Calculated properties

crystal & symmetry & theory & lattice parameter a [Å] & unit-cell edge length c [Å] & ρ_calc [g/cm^3] & ⟨dNN⟩ [Å] & shortest center-to-vertex distance in the S coordination polyhedron [Å] & longest S–X distance (X = first-shell neighbor) [Å] \\
\hline
ZrSnS3Se & P3m1, trigonal & PBE+D3(BJ) & 3.679 & 11.63 & 4.689 & 2.591 & 2.550 & 2.586 \\